With r²SCAN, we obtain for monoclinic Ir3Pt [C2/m, monoclinic] a density of states N(E) averaged over approximately EF ± 0.4 eV of 1.041 states/eV per atom.
With BEEF-vdW, we obtain for tetragonal Pd2MnTe4 [I41/amd, tetragonal] a density of states N(E) averaged over approximately EF ± 0.4 eV of 0.664 states/eV per atom, a spin polarization near EF of -12.72 % and a largest single-site spin moment (m_max) of 3.113 μB.